First-principles data

ordered Ta$_{0.75}$Nb$_{0.25}$S$_{2}$, atomically thin sheet / PET-OMat-S (machine-learned potential) (remark: doubtful: the cell and its end members may not have kept one structure) / energy of mixing from TaS2 and NbS2 as such sheets -3.031 meV/atom
ordered Ta$_{0.5}$Nb$_{0.5}$S$_{2}$, atomically thin sheet / optB88-vdW (remark: doubtful: the cell and its end members may not have kept one structure) / energy of mixing from TaS2 and NbS2 as such sheets -2.818 meV/atom